We ran DFT (r2SCAN) on Ca2CuZn2P3 (space group P6_3/mmc) and found that its ΔEf is -0.9 eV/atom.
We ran r2SCAN+rVV10 on an Ag2HgGeTe2Se2(110) slab (space group C2) (outermost layer a half layer of Hg, subsurface Se and, on the other side, outermost layer a half layer of Hg, subsurface Te) and found that its mean surface energy γ is 0.37 J m-2 and its mean direction-averaged surface stress (tensile positive) is 0.0 N/m.
We ran r2SCAN+rVV10 with HSE06 band edges on Li substituting for Cd (LiCd) in ordered Hg0.25Cd0.75Te (space group I-42m) (2b lattice site, (x, y, z) = (0, 0, 0.5), growth limit where this defect forms most easily) and found that its ΔEf(q = +1) with the Fermi energy at the VBM is 0.92 eV, its ΔEf(q = 0) with the Fermi energy at the VBM is 0.78 eV and its ΔEf(q = -1) with the Fermi energy at the VBM is 0.82 eV.
When an interstitial H atom (H_i) in Cs2Ni3S4 (space group P6_3/mmc) is calculated with r2SCAN+rVV10 with HSE06 band edges, the number of unpaired electrons in the +1 charge state is 0.00, the number of unpaired electrons in the 0 charge state is 1 and the number of unpaired electrons in the -1 charge state is 2.